Computed values

CdTi2 (I4/mmm)
functional: AM05
remark: without LO-TO splitting
highest zone-center phonon frequency: 279 cm⁻¹

RuMnTi2 (Fm-3m)
functional: PBEsol
remark: without LO-TO splitting
highest zone-center phonon frequency: 292 cm⁻¹

Hg2Cd4S4TeSe (P1), under biaxial strain of +3% in the (001) plane
functional: PBEsol
remark: without LO-TO splitting
highest zone-center phonon frequency: 269 cm⁻¹

VSe (P6_3/mmc), uniaxial [0001] strain of -1%
functional: r²SCAN
remark: not the ground state; without LO-TO splitting
highest zone-center phonon frequency: 258 cm⁻¹

Ni2PdIrSi2 (P4mm)
functional: r²SCAN
remark: without LO-TO splitting
highest zone-center phonon frequency: 444 cm⁻¹

In2Te5 (C2/m)
functional: rVV10
remark: without LO-TO splitting
highest zone-center phonon frequency: 183 cm⁻¹

VMg4O5 (I4/m)
functional: PET-OMat-S (machine-learned potential)
remark: not the ground state; without LO-TO splitting
highest zone-center phonon frequency: 522 cm⁻¹

Sb2S2Se (R-3m)
functional: rev-vdW-DF2
remark: without LO-TO splitting
highest zone-center phonon frequency: 270 cm⁻¹

NiB2 (Pmmn)
functional: HISS
remark: without LO-TO splitting
highest zone-center phonon frequency: 964 cm⁻¹

Ag2P2O7 (C2/m), +2.25% shear strain between [001] and [010]
functional: PBEsol
remark: without LO-TO splitting
highest zone-center phonon frequency: 1087 cm⁻¹

Zn5MgSe6 (P3m1)
functional: PET-OMAD-S (machine-learned potential)
remark: without LO-TO splitting
highest zone-center phonon frequency: 324 cm⁻¹

HfTlRbF6 (P312)
functional: PET-MAD-S 1.6 (machine-learned potential)
remark: without LO-TO splitting
highest zone-center phonon frequency: 567 cm⁻¹

Zn2CdSe3 (Imm2), at p = 2 GPa
functional: r²SCAN
remark: without LO-TO splitting
highest zone-center phonon frequency: 229 cm⁻¹

ZnBe3S3Se (P3m1)
functional: MACE-MPA-0 (machine-learned potential)
remark: without LO-TO splitting
highest zone-center phonon frequency: 587 cm⁻¹

RuTi5 (Cmmm)
functional: CHGNet 0.3.0 (machine-learned potential)
remark: doubtful: it relaxed to a cell whose proportions differ from the given one's by over 8%; without LO-TO splitting
highest zone-center phonon frequency: 202 cm⁻¹

ZrSi2 (Cmcm), -3% uniaxial strain along [100]
functional: HSE06
remark: without LO-TO splitting
highest zone-center phonon frequency: 464 cm⁻¹

ScGe2 (Cmcm), +2% biaxial strain in (001), no Poisson relaxation
functional: HSE06
remark: without LO-TO splitting
highest zone-center phonon frequency: 262 cm⁻¹

GeBr2 (P2_12_12_1)
functional: LDA
remark: without LO-TO splitting
highest zone-center phonon frequency: 181 cm⁻¹

Cu4MgP2 (P4_2/mnm), under biaxial strain of -2.4% in the (001) plane
functional: PBEsol
remark: without LO-TO splitting
highest zone-center phonon frequency: 383 cm⁻¹

Zn3Mg2Se4Te (R3m)
functional: PET-MAD-S 1.6 (machine-learned potential)
remark: without LO-TO splitting
highest zone-center phonon frequency: 332 cm⁻¹

AlNaRb2F6 (P-3m1)
functional: HSE06
remark: without LO-TO splitting
highest zone-center phonon frequency: 604 cm⁻¹

SnCuPtMg (F-43m)
functional: optPBE-vdW
remark: without LO-TO splitting
highest zone-center phonon frequency: 230 cm⁻¹

Sn3GeS2Se6 (P3m1), under biaxial strain of -0.8% in the (0001) plane
functional: MACE-MPA-0+D3(BJ) (machine-learned potential)
remark: without LO-TO splitting
highest zone-center phonon frequency: 320 cm⁻¹

YNaAs2O7 (C2), uniaxial [100] strain of -2%
functional: r²SCAN
remark: without LO-TO splitting
highest zone-center phonon frequency: 917 cm⁻¹